Calculated properties

With r2SCAN+rVV10, we obtain for C8H8Ag2N6O11Zn in P-1 a valence-band density-of-states effective mass of 11 mₑ, an effective density of states at the valence band edge at 300 K of 9.5e+20 cm⁻³ and an energy offset between the first and second valence bands of 0.00 eV. Calculations on LaGd3O4Br4 in Amm2 with r2SCAN+rVV10 yield a valence-band density-of-states effective mass of 3.2 mₑ, an effective density of states at the valence band edge at 300 K of 1.5e+20 cm⁻³ and a valence-band separation Ev1 − Ev2 within the VBM spin channel of 0.01 eV. With r2SCAN+rVV10, we obtain for Cs2H4O6Te in C2/c a valence-band density-of-states effective mass of 22 mₑ, an effective density of states at the valence band edge at 300 K of 2.6e+21 cm⁻³ and an energy offset between the first and second valence bands of 0.00 eV. With r2SCAN+rVV10, we obtain for PbIn2I2Cl2 in C2/m a valence-band density-of-states effective mass of 2.2 mₑ, an effective density of states at the valence band edge at 300 K of 8.3e+19 cm⁻³ and an energy offset between the first and second valence bands of 0.85 eV. With r2SCAN+rVV10, we obtain for IScTe in Pmmn a valence-band density-of-states effective mass of 0.76 mₑ, an effective density of states at the valence band edge at 300 K of 1.7e+19 cm⁻³ and an energy offset between the first and second valence bands of 0.23 eV. Calculations on F6In2Zr in C2/m with r2SCAN+rVV10 yield a valence-band density-of-states effective mass of 1.1 mₑ, an effective density of states at the valence band edge at 300 K of 2.8e+19 cm⁻³ and an energy offset between the first and second valence bands of 2.40 eV. Calculations on Br2S2Th in C2/m with r2SCAN+rVV10 yield a valence-band density-of-states effective mass of 8.5 mₑ, an effective density of states at the valence band edge at 300 K of 6.2e+20 cm⁻³ and an energy offset between the first and second valence bands of 0.37 eV. With r2SCAN+rVV10, we obtain for AgC5O3NH4S in C2 a valence-band density-of-states effective mass of 7.8 mₑ, an effective density of states at the valence band edge at 300 K of 5.5e+20 cm⁻³ and an energy offset between the first and second valence bands of 0.03 eV.